First-principles data

Compound & Space group & System & Functional & Remark & Result \\
\hline
CdBiS$_{2}$Cl & #12 & - & r2SCAN meta-GGA & - & hole eff. mass (directional harmonic avg.) 0.932 m0 \\
Zn$_{4}$Sn$_{3}$SiP$_{8}$ & #5 & - & DFT (PBEsol) & - & hole eff. mass (directional harmonic avg.) 0.200 m0; alloy formation enthalpy from the I$\bar{4}$2d parent compounds ZnSnP$_{2}$ and ZnSiP$_{2}$ 12.6 meV per atom \\
Cs$_{4}$Sb$_{2}$O$_{5}$ & #8 & - & HSE06 hybrid DFT & - & hole eff. mass (directional harmonic avg.) 1.873 m0 \\
CsRb$_{2}$Ag$_{3}$Sb$_{2}$ & #166 & - & r2SCAN meta-GGA & - & hole eff. mass (directional harmonic avg.) 0.655 m0; Hill shear modulus 9.54 GPa; modulus of elasticity (Hill average) 24.59 GPa; c$_{11}$ 30.85 GPa; c$_{12}$ 11.79 GPa; c$_{13}$ 13.89 GPa \\
SrPbHf$_{2}$O$_{6}$ & #8 & - & DFT-LDA & - & hole eff. mass (directional harmonic avg.) 1.619 m0 \\
Cu$_{2}$SnCl$_{6}$ & #148 & atomically thin sheet, 1-layer & r2SCAN+rVV10 & - & hole eff. mass (directional harmonic avg.) 2.291 m0 \\
Cs3RbPt2Bi4 & Amm2 & - & vdW-DF-C09 & doubtful & hole eff. mass (directional harmonic avg.) 1.006 m0 \\
tin(II) selenide & #11 & atomically thin sheet, 4L & rVV10 & doubtful: the cells may differ in a second way, such as a distortion that only some of them made, so their differences needn't come from the stated change & hole eff. mass (directional harmonic avg.) 0.170 m0 \\
BeHgS$_{2}$ & #160 & - & DFT-LDA & - & hole eff. mass (directional harmonic avg.) 0.295 m0 \\
Ge$_{2}$BiSbSe$_{5}$ & #8 & - & r2SCAN meta-GGA & - & hole eff. mass (directional harmonic avg.) 0.346 m0 \\
ZnGa$_{2}$SiAs$_{4}$ & #121 & - & rVV10 & doubtful: the gap is so narrow that the bands may be inverted & hole eff. mass (directional harmonic avg.) 0.050 m0 \\
Ga2Te5 & C2/m & - & r2SCAN+D3(BJ) & - & hole eff. mass (directional harmonic avg.) 0.296 m0; Hill shear modulus 13.71 GPa; modulus of elasticity (Hill average) 33.52 GPa; ν (Hill average) 0.223 \\
scandium oxyiodide & #12 & atomically thin sheet, 1-layer & r2SCAN+D3(BJ) & - & hole eff. mass (directional harmonic avg.) 0.479 m0 \\
Ga$_{2}$SeS & #44 & atomically thin sheet, 1-layer & rev-vdW-DF2 & - & hole eff. mass (directional harmonic avg.) 3.043 m0 \\
LiScI$_{4}$ & #12 & atomically thin sheet, 4L & r2SCAN+D3(BJ) & doubtful & hole eff. mass (directional harmonic avg.) 0.706 m0 \\
Sn$_{2}$Si$_{5}$C & #82 & - & DFT (PBEsol) & doubtful: the gap is so narrow that the bands may be inverted & hole eff. mass (directional harmonic avg.) 0.274 m0 \\